Calculated properties

r²SCAN run on HfTi5N5 in C2/m, dilute Sn solute finished: enthalpy of solution of Sn = 4.59 eV, E_sol(Sn) at the solubility limit = 5.04 eV, V(cell with one Sn solute) − V(pristine cell) = 6.5 Å³
r²SCAN run on HfZr2N3 in P-3m1, Sn as a dilute alloying solute finished: enthalpy of solution of Sn = 3.57 eV, E_sol(Sn) at the solubility limit = 3.57 eV, V(cell with one Sn solute) − V(pristine cell) = 3.5 Å³
r²SCAN run on fluorite-type NiSi2, Sn as a dilute alloying solute finished: enthalpy of solution of Sn = 1.30 eV, E_sol(Sn) at the solubility limit = 1.30 eV, V(cell with one Sn solute) − V(pristine cell) = 11.3 Å³, Sn–vacancy binding energy = 0.42 eV
r²SCAN run on C49 TiSi2, Sn as a dilute alloying solute finished: enthalpy of solution of Sn = 1.34 eV, E_sol(Sn) at the solubility limit = 1.34 eV, V(cell with one Sn solute) − V(pristine cell) = 10.5 Å³
r²SCAN run on γ′-Cu3Al, Sn as a dilute alloying solute finished: enthalpy of solution of Sn = 0.51 eV, E_sol(Sn) at the solubility limit = 0.51 eV, V(cell with one Sn solute) − V(pristine cell) = 8.1 Å³, Sn–vacancy binding energy = 0.29 eV